{"compound": "amorphous multicomponent oxide with In, Ga and Zn cations in a mole ratio of 2:1:2", "system": "O atom (bonded to 3 In and 1 Zn; 3.33 Å from the defect) at an O vacancy (charge 0; the missing O was bonded to 1 In, 1 Ga and 2 Zn; nearest metals Zn at 1.5 Å, Ga at 1.7 Å, In at 1.9 Å, Zn at 2.6 Å and Zn at 3.6 Å)", "method": "r2SCAN", "remark": "such values missed their lab check; a learned potential made the glass", "NQCC C_Q for ¹⁷O [MHz]": -1.24, "electric field gradient asymmetry parameter": 0.76}
{"compound": "amorphous Ga-Zn-O with Ga:Zn = 1:2", "system": "Ga atom (neighbours O at 1.81, 1.83, 1.86 and 1.91 Å; nearest metal Zn at 2.91 Å; 3.21 Å from the defect) at interstitial H (charge 0; as H on metal; nearest metals Zn at 1.7 Å, Zn at 1.9 Å, Zn at 2.9 Å, Zn at 3.0 Å and Ga at 3.1 Å)", "method": "r2SCAN", "remark": "a learned potential made the glass; this method's Ga and In couplings were 30 to 70% too small in two measured radicals; the isotropic part lacks core polarization; this form is never the stable one in HSE06", "Fermi contact term of the ⁶⁹Ga nucleus [MHz]": -33.8, "smallest-magnitude principal value of the ⁶⁹Ga hyperfine tensor [MHz]": -31.9, "⁶⁹Ga hyperfine coupling A_yy (intermediate-magnitude principal value) [MHz]": -34.2, "largest-magnitude principal value of the ⁶⁹Ga hyperfine tensor [MHz]": -35.3}
{"compound": "gaseous CuCp(C2H4)", "system": "name: (cyclopentadienyl)(ethylene)copper", "method": "binary-encounter-Bethe (BEB) theory on Hartree-Fock orbitals with an ωB97M-V threshold", "remark": "not checked against measurements; Hartree-Fock's electronic state may differ from DFT's", "Maxwell-averaged electron ionisation rate coefficient ⟨σv⟩ at T_e = 2 eV [m³/s]": 1.1e-15, "Maxwell-averaged electron ionisation rate coefficient ⟨σv⟩ at T_e = 3 eV [m³/s]": 5.9e-15, "Maxwell-averaged electron ionisation rate coefficient ⟨σv⟩ at T_e = 5 eV [m³/s]": 2.8e-14, "Maxwell-averaged electron ionisation rate coefficient ⟨σv⟩ at T_e = 10 eV [m³/s]": 1.2e-13}
{"compound": "amorphous multicomponent oxide with In, Ga and Zn cations in a mole ratio of 1:1:2", "system": "Zn atom (bonded to 4 O; 2.40 Å from the defect) at an O vacancy (charge +2; the missing O was bonded to 1 In, 1 Ga and 2 Zn; nearest metals Zn at 2.4 Å, Zn at 2.4 Å, Ga at 2.6 Å, Zn at 3.3 Å and Ga at 3.4 Å)", "method": "LAK on r2SCAN geometries", "remark": "such values missed their lab check; a learned potential made the glass; includes a lasting rearrangement of the glass", "C_Q(⁶⁷Zn) [MHz]": 30.6}
{"compound": "SiH2Cl/HfSi(210) adsorption system (Si-terminated surface, crystal axes chosen so that b < c < a)", "method": "rev-vdW-DF2", "net Bader charge of the adsorbate [e]": -0.72, "adsorbate-induced work function change, one adsorbate per 1.07 nm² [eV]": 0.22, "highest harmonic wavenumber of the adsorbate [cm^-1]": 2084}
{"compound": "sinoite (Si2N2O)", "system": "silicon–oxygen divacancy (V_Si–V_O), charge -2", "method": "r2SCAN", "remark": "such values missed their lab check", "initial-state N 1s core-level binding energy shift relative to the pristine crystal for an atom 3.5 Å from the defect center (higher value of 2 inequivalent site types at that distance) [eV]": 0.44}
{"compound": "gaseous tBu-dad", "system": "name: 1,4-di-tert-butyl-1,4-diazabutadiene", "method": "ωB97X-D3(BJ)", "ZPE correction [eV]": 7.868}
{"compound": "gaseous Ti(NH2)2", "system": "name: diamidotitanium", "method": "ωB97X-D3(BJ)", "net Hirshfeld charge on the Ti atom [e]": 0.42, "Hirshfeld charge per amido ligand [e]": -0.21, "Hirshfeld spin density on Ti": 1.96, "spin population per NH2 ligand (Hirshfeld)": 0.02}
{"compound": "hydroxyl-terminated monoclinic-phase ZrO2(-111) carrying 4.5 bridging OH groups per nm²", "system": "etch step *Zr + *OH + HI(g) → *Zr-I + H2O(g) (HI turning OH into H2O), 1.33 nm² cell", "method": "RPBE//r2SCAN+rVV10", "remark": "not checked against measurements", "adsorption energy of the reactant in the initial state, negative when bound [eV]": 0.09, "energy of reaction between the separated reactants and the separated products [eV]": -0.59, "reaction energy from the separated reactants to the adsorbed products, before desorption [eV]": -1.04, "energy of the desorbed gaseous product relative to its adsorbed state [eV]": 0.45}
{"compound": "NiAl", "space_group": "Pm-3m", "system": "free-standing (111) slab, 0.41 nm thick,, 5 atomic layers, both faces Al-terminated, 300 K, current along [1-21]", "method": "RPBE on rescaled r2SCAN geometries", "remark": "not checked against measurements", "ballistic conductance per unit width at E − E_F = -0.2 eV [G₀/nm]": 5.90, "ballistic conductance per unit width at E − E_F = -0.1 eV [G₀/nm]": 5.55, "ballistic conductance per unit width at E − E_F = +0.1 eV [G₀/nm]": 4.04, "ballistic conductance per unit width at E − E_F = +0.2 eV [G₀/nm]": 3.45}
{"compound": "amorphous In-Zn oxide (In:Zn = 1:2)", "system": "O atom (bonded to 2 In and 2 Zn at 1.96 to 2.23 Å), defect-free, quenched sample 1", "method": "HSE06 on r2SCAN geometries", "remark": "such values missed their lab check; a learned potential made the glass", "NQCC C_Q for ¹⁷O [MHz]": -1.81}
{"compound": "O vacancy in a stack of orthorhombic Hf0.5Zr0.5O2 between W(001) electrodes", "system": "4.1 Å from the electrode's outer plane at interface 1, in the orthorhombic Hf0.5Zr0.5O2, at a site bonded to 1 Hf + 2 Zr, 7.5×10¹³ per cm²", "method": "r2SCAN", "remark": "one site in one model", "defect-to-electrode electron transfer (Bader charge analysis)": -0.02, "d_min(Zr–Hf) across the vacancy [Å]": 3.44}
{"compound": "a-ZrO2/a-Al2O3 stack", "system": "interstitial H (charge +1; 2.2 Å into the amorphous Al2O3 from the interface; nearest its centre are H at 0.0 Å, O at 1.0 Å and O at 1.6 Å) in a stack", "method": "PBEsol on HSE06 geometries", "remark": "atoms' shifts narrowly missed their lab check; one small model of the interface; includes a wider rearrangement of the stack", "defect-induced Al 2p BE shift in the initial-state approximation (one atom, 3.4 Å from the defect center) [eV]": 0.22, "defect-induced O 1s BE shift in the initial-state approximation (one atom, 3.4 Å from the defect center) [eV]": 0.12, "defect-induced O 1s BE shift in the initial-state approximation (one atom, 3.5 Å from the defect center) [eV]": 0.38}
{"compound": "hydroxylated (101) surface of α-cristobalite SiO2, 4.9 OH nm⁻², all single silanols", "system": "reaction O-Hf(OEt)3* → O-Hf(OH)(OEt)2* + CH2=CH2 (alkene elimination; following O-H* + Hf(OEt)4 → O-Hf(OEt)3* + EtOH; the grafted Hf is bonded to one O and one OH of the surface), 1.63 nm² cell", "method": "transition-state theory on rev-vdW-DF2//r2SCAN+rVV10", "remark": "not checked against measurements", "log k (base 10, s⁻¹) relative to an intermediate as the starting state, T = 100 °C": -12.4, "log k (base 10, s⁻¹) relative to an intermediate as the starting state, T = 200 °C": -7.0, "log k (base 10, s⁻¹) relative to an intermediate as the starting state, T = 300 °C": -3.5, "log k (base 10, s⁻¹) relative to an intermediate as the starting state, T = 400 °C": -1.0}
{"compound": "gaseous Y(OMe)2", "system": "name: dimethoxoyttrium", "method": "B2GP-PLYP-D3(BJ)//ωB97X-D3(BJ)", "remark": "not checked against measurements", "vertical ionisation energy (VIE) [eV]": 5.53, "adiabatic ionisation potential (AIP) [eV]": 5.47, "electron affinity (vertical) [eV]": 0.69, "EA_adiab [eV]": 0.75, "vertical detachment energy (VDE) of the anion [eV]": 0.76}
{"compound": "bare C54-TiSi2(001)", "system": "B atom (in B2H6; bonded to 3 H, and to Si and Ti of the surface) of reacted B2H6 (rearranged), coverage 0.64 per nm²", "method": "PBEsol ΔSCF on r2SCAN+rVV10 geometries", "remark": "not checked against measurements; the thin slab distorts; the surface is metastable, as it has a lower form; other products may be lower", "E_B(B 1s) + Φ(adsorbate-free surface) − E_B(B 1s, B bonded to 4 H and B in B2H6 gas) [eV]": -4.08}